Computed values

| Compound | Symmetry | Method | Result |
|---|---|---|---|
| PbFeTe2O6 | #15 | r2SCAN+U+rVV10 | Bader volume averaged over Pb sites 21.3 Å3; Bader volume averaged over Fe sites 14.4 Å3; Bader volume averaged over Te sites 21.4 Å3; Bader volume averaged over O sites 15.2 Å3 |
| Np2CoRbS4 | #63 | DFT-r2SCAN | Bader volume averaged over Rb sites 26.0 Å3; Bader volume averaged over Co sites 13.4 Å3; Bader volume averaged over Np sites 21.1 Å3; Bader volume averaged over S sites 28.6 Å3 |
| LaCsCl4 | #62 | r2SCAN+rVV10 | Bader volume averaged over Cs sites 36.1 Å3; Bader volume averaged over La sites 20.0 Å3; Bader volume averaged over Cl sites 29.3 Å3 |
| LaK2RbCl6 | #146 | r2SCAN+rVV10 | Bader volume averaged over Rb sites 28.2 Å3; Bader volume averaged over K sites 21.6 Å3; Bader volume averaged over La sites 21.1 Å3; Bader volume averaged over Cl sites 38.3 Å3 |
| IrLaB | #64 | DFT-r2SCAN | Bader volume averaged over La sites 21.9 Å3; Bader volume averaged over Ir sites 24.6 Å3; Bader volume averaged over B sites 10.7 Å3 |
| Pd2TlSe3 | #164 | DFT-r2SCAN | Bader volume averaged over Tl sites 28.0 Å3; Bader volume averaged over Pd sites 17.3 Å3; Bader volume averaged over Se sites 26.4 Å3 |
| CoAgLiCl6 | #15 | r2SCAN+U | Bader volume averaged over Li sites 3.5 Å3; Bader volume averaged over Ag sites 16.8 Å3; Bader volume averaged over Co sites 10.0 Å3; Bader volume averaged over Cl sites 26.5 Å3 |
| RhY2As | #38 | DFT-r2SCAN | Bader volume averaged over Y sites 15.7 Å3; Bader volume averaged over Rh sites 28.4 Å3; Bader volume averaged over As sites 27.8 Å3 |
| RhCoAsO6 | #163 | r2SCAN+U | Bader volume averaged over Co sites 9.0 Å3; Bader volume averaged over Rh sites 10.4 Å3; Bader volume averaged over As sites 5.9 Å3; Bader volume averaged over O sites 11.1 Å3 |
| Mn23Tb6 | #225 | DFT-r2SCAN | Bader volume averaged over Tb sites 20.3 Å3; Bader volume averaged over Mn sites 17.2 Å3 |
| cesium dichloroiodide (CsICl2) | #166 | r2SCAN+rVV10 | Bader volume averaged over Cs sites 38.7 Å3; Bader volume averaged over I sites 46.7 Å3; Bader volume averaged over Cl sites 34.1 Å3 |
| InAg5 | #38 | DFT-r2SCAN | Bader volume averaged over Ag sites 18.0 Å3; Bader volume averaged over In sites 18.6 Å3 |
| AgK4CsP2 | #194 | r2SCAN+rVV10 | Bader volume averaged over Cs sites 37.9 Å3; Bader volume averaged over K sites 25.4 Å3; Bader volume averaged over Ag sites 30.0 Å3; Bader volume averaged over P sites 49.1 Å3 |
| NiCaGe2 | #63 | DFT-r2SCAN | Bader volume averaged over Ca sites 13.6 Å3; Bader volume averaged over Ni sites 15.5 Å3; Bader volume averaged over Ge sites 21.9 Å3 |
| CsRb3Na8 | P3m1 | DFT-r2SCAN | Bader volume averaged over Cs sites 59.0 Å3; Bader volume averaged over Rb sites 46.1 Å3; Bader volume averaged over Na sites 56.4 Å3 |
| Ga5Cu2Mg5 | #12 | DFT-r2SCAN | Bader volume averaged over Mg sites 6.7 Å3; Bader volume averaged over Cu sites 20.2 Å3; Bader volume averaged over Ga sites 27.4 Å3 |
| CaYAuZn | F-43m | DFT-r2SCAN | Bader volume averaged over Ca sites 13.6 Å3; Bader volume averaged over Y sites 17.2 Å3; Bader volume averaged over Au sites 34.5 Å3; Bader volume averaged over Zn sites 26.6 Å3 |
| SnLa6As2Te3 | #12 | r2SCAN+rVV10 | Bader volume averaged over La sites 24.3 Å3; Bader volume averaged over Sn sites 42.9 Å3; Bader volume averaged over As sites 36.9 Å3; Bader volume averaged over Te sites 43.2 Å3 |
| Pt3FeNb | #15 | DFT-r2SCAN | Bader volume averaged over Nb sites 12.1 Å3; Bader volume averaged over Fe sites 10.7 Å3; Bader volume averaged over Pt sites 17.7 Å3 |
| MnMoP | #62 | DFT-r2SCAN | Bader volume averaged over Mo sites 13.7 Å3; Bader volume averaged over Mn sites 9.9 Å3; Bader volume averaged over P sites 14.6 Å3 |
| Ga2Rh2Sr | #70 | DFT-r2SCAN | Bader volume averaged over Sr sites 19.3 Å3; Bader volume averaged over Rh sites 23.4 Å3; Bader volume averaged over Ga sites 17.8 Å3 |
| TlSeO3 | #14 | DFT-r2SCAN | Bader volume averaged over Tl sites 22.0 Å3; Bader volume averaged over Se sites 15.4 Å3; Bader volume averaged over O sites 15.0 Å3 |
| C14H10ClN3Pd | #15 | r2SCAN+rVV10 | Bader volume averaged over Pd sites 17.7 Å3; Bader volume averaged over C sites 10.4 Å3; Bader volume averaged over N sites 11.1 Å3; Bader volume averaged over H sites 6.6 Å3; Bader volume averaged over Cl sites 34.1 Å3 |
| UCuFrS3 | #63 | r2SCAN+rVV10 | Bader volume averaged over Fr sites 40.2 Å3; Bader volume averaged over Cu sites 13.5 Å3; Bader volume averaged over U sites 19.4 Å3; Bader volume averaged over S sites 29.2 Å3 |